Crystal	Space group	Case	Theory	Remark	Result
theta-alumina	-	diffusion of O-site N via O vacancies, path: the lowest for long-range travel along one line, charge -1	DD-r²SCAN	not checked against measurements	migration energy 4.84 eV
hexagonal tantalum diboride	P6/mmm, No. 191	vacancy-assisted Bi migration, on the Ta sublattice, in a pair with one Ta vacancy	r²SCAN	not checked against measurements; the ideal crystal is unstable in this method; activation energies built on it missed their lab check	activation energy for migration within the (001) plane 5.86 eV; upper bound on the migration barrier for three-dimensional diffusion 7.53 eV; E_saddle,max (solute hops) − E_min (solute–vacancy pair) 2.20 eV
cubic hafnium carbide	Fm-3m, No. 225	vacancy-assisted Pd migration, on the C sublattice, in a pair with one C vacancy	PBEsol on r²SCAN geometries	not checked against measurements; activation energies built on it missed their lab check	Em (3D) 3.49 eV; E_saddle,max (solute hops) − E_min (solute–vacancy pair) 1.82 eV
cubic magnesium oxide	Fm-3m, No. 225	Pd_{i} diffusion, path: the lowest for long-range travel, charge 0	r²SCAN	not checked against measurements	migration energy 0.38 eV; ΔVm (> 0 if the migration barrier rises under compression) 0.5 Å³; dE_m/dε for in-plane biaxial strain, (001) plane (ε > 0 in tension, min. over orientations) -39 meV/%; maximum ∂Em/∂ε_biax over orientations, (001) plane, tensile strain positive 55 meV/%; min. dE_m/dε over orientations (uniaxial stress ∥ [110], tensile ε > 0) -27 meV/%; highest change in migration barrier per unit tensile strain over all orientations, uniaxial stress along [110] 47 meV/%
tetragonal iridium oxide	P4_2/mnm, No. 136	vacancy-assisted Rh migration, on the Ir sublattice, in a pair with one Ir vacancy	optB86b-vdW on r²SCAN geometries	not checked against measurements; activation energies built on it missed their lab check	migration barrier Em (∥ [1-10]) 4.37 eV; upper limit of the migration energy within the (001) plane 4.48 eV; upper bound on the migration barrier for three-dimensional diffusion 4.60 eV; E_saddle,max (solute hops) − E_min (solute–vacancy pair) 4.03 eV
Ta2C	P-3m1	In migration by the vacancy mechanism, on Ta's site, paired with a vacancy of Ta	RPBE on r²SCAN geometries	not checked against measurements; activation energies built on it missed their lab check	activation energy for migration within the (001) plane 3.94 eV; upper bound on the migration barrier for three-dimensional diffusion 6.12 eV; E_saddle,max (solute hops) − E_min (solute–vacancy pair) 1.84 eV
trigonal diniobium nitride	P-31m, No. 162	Ti_{i} diffusion	optB86b-vdW on r²SCAN geometries	not checked against measurements	activation energy for migration within the (001) plane 0.64 eV; Em (3D) 0.70 eV; dissolution energy of Ti at the rate-limiting saddle point (reference: bulk titanium) 6.40 eV
3C-SiC	F-43m	Te migration by the vacancy mechanism, path: the lowest for long-range travel, on Si's site, paired with a vacancy of Si, charge 0	GGA-PBEsol	depends on the cell's size; not checked against measurements	migration energy 5.67 eV; ΔVm (> 0 if the migration barrier rises under compression) 12.1 Å³; dE_m/dε for in-plane biaxial strain, (001) plane (ε > 0 in tension, min. over orientations) -358 meV/%; maximum ∂Em/∂ε_biax over orientations, (001) plane, tensile strain positive -26 meV/%; min. dE_m/dε over orientations (uniaxial stress ∥ [110], tensile ε > 0) -187 meV/%; highest change in migration barrier per unit tensile strain over all orientations, uniaxial stress along [110] 60 meV/%